Calculated properties

With binary-encounter-Bethe (BEB) theory on G0W0 levels//ωB97X-D3(BJ), we obtain for gaseous ZnEt(OiPr) (name: ethyl(isopropoxo)zinc) (remark: not checked against measurements) a total electron-impact ionization cross section at 10 eV of 0.0875 Å², a total electron-impact ionization cross section at 12 eV of 0.653 Å², a total electron-impact ionization cross section at 15 eV of 2.39 Å², a total electron-impact ionization cross section at 20 eV of 6.44 Å², a total electron-impact ionization cross section at 30 eV of 12.5 Å² and a total electron-impact ionization cross section at 50 eV of 17.8 Å².
With LAK on r2SCAN geometries, we obtain for an O atom (bonded to 3 Ga; 3.79 Å from the defect) at an O vacancy with one H 3.5 Å away (charge -1; as H on metal; the missing O was bonded to 2 Ga and 1 Zn; the metals nearest to the vacant site are Ga at 1.3 Å, Ga at 1.8 Å, Zn at 2.1 Å, Ga at 3.2 Å and Ga at 3.5 Å) in amorphous oxide of Ga and Zn in the atomic ratio 2:1 (remark: such values missed their lab check; a learned potential made the glass; metals trap two of the electrons) a quadrupole coupling C_Q of ¹⁷O of 4.94 MHz.
With HSE06-D3(BJ)//r2SCAN+rVV10, we obtain for the reaction O-Ge(OEt)3* + Te(SiMe3)2 → O-Ge(OEt)2(Te(SiMe3))* + SiMe3(OEt) (ligand swap with a co-reactant; following O-H* + Ge(OEt)4 → O-Ge(OEt)3* + EtOH; the grafted Ge is bonded to one O of the surface) on α-cristobalite SiO2(101) at a hydroxyl coverage of 4.9 nm⁻² (one OH per silanol Si) (A_cell = 1.63 nm²) (remark: not checked against measurements) an activation barrier (from the adsorbed state) of 1.55 eV, a transition-state energy (relative to the separated reactants) of 0.76 eV, a reverse barrier (from the adsorbed products) of 2.24 eV and an overall barrier (largest rise from any state to a later one, desorption included) of 1.55 eV.
Calculations on an Os(Zr) center in monoclinic ZrO2 (charge +2, spin 1, about C1 symmetry, nucleus: O with 1 Os at 2.01 Å and 3 Zr at 2.21 to 2.35 Å, 2.01 Å from the atom with the most spin) with HSE06 yield an isotropic ¹⁷O hyperfine coupling a of -3.47 MHz, an axial ¹⁷O hyperfine coupling b (A∥ = a + 2b) of -4.37 MHz, a quadrupole coupling eQVzz/h of ¹⁷O of -5.90 MHz, a field-gradient asymmetry η of 0.20, a net spin on the atom (in its Voronoi cell) of 0.068 electrons and a net s spin on the atom (in its PAW sphere) of 0.001 electrons.
With HSE06 ΔSCF on r2SCAN+rVV10 geometries, we obtain for a C atom (bonded to H, 2 C and Hf; one of 8 alike) of intact adsorbed Hf(MeCp)2Me(OMe) on amorphous Al2O3 with a surface OH density of 7.2 nm⁻² (adsorption density 0.45 nm⁻²) (remark: its lab check passed, but had no case like this; one small patch, and a learned potential made the glass; the surface is metastable, as it has a lower form; a bond of the surface opens) a core-level C 1s binding energy (from the vacuum level of the adsorbate-free surface, calibrated to one measured line) of 289.50 eV.
With PBEsol on rescaled r2SCAN geometries, we obtain for N bound to the Ru vacancy in cubic RuTi in Pm-3m (N coordinated by 1 Ru and 4 Ti, vacancy formation energy included, N referenced to N2 gas and removed Ru to elemental Ru) (remark: not checked against measurements) a solution energy (without zero-point energy) of 0.61 eV and a solution energy (with zero-point energy from r2SCAN) of 0.64 eV.
Calculations on a Ga atom (with a share of the trapped electrons; neighbours O at 1.90, 1.91 and 1.93 Å; nearest metal Zn at 2.60 Å; 5.35 Å from the defect) at interstitial H (charge -1; as a hydroxyl; nearest metals Zn at 2.5 Å, Zn at 2.6 Å, Ga at 2.7 Å, Zn at 2.7 Å and Ga at 2.7 Å) in amorphous oxide of Ga and Zn in the atomic ratio 1:2 with r2SCAN ΔSCF (remark: not checked against measurements; a learned potential made the glass; metals trap two of the electrons, and in HSE06 such forms are almost never as stable as charge +1; includes a lasting rearrangement of the glass; without the cell's charged background, about 0.2 eV higher per unit of positive charge) yield a core-level Ga 2p binding-energy shift (relative to its element's mean in the defect-free film) of -0.51 eV.
With transition-state theory with Eckart tunneling on r2SCAN-D4//ωB97X-D3(BJ), we obtain for the gas-phase conversion of HfH2(CH3O)2 to HfH3(CH3O) via protonolysis by H2 with release of CH3OH (remark: the same calculation in ωB97M-V missed its lab check on rates; in ωB97M-V at 300 °C it's limited by the products' separation, so only an upper bound) a log10 of the rate constant in cm³ molecule⁻¹ s⁻¹ (100 °C, high-pressure limit) of -37.0, a log10 of the rate constant in cm³ molecule⁻¹ s⁻¹ (200 °C, high-pressure limit) of -30.8, a log10 of the rate constant in cm³ molecule⁻¹ s⁻¹ (300 °C, high-pressure limit) of -26.8 and a log10 of the rate constant in cm³ molecule⁻¹ s⁻¹ (400 °C, high-pressure limit) of -24.0.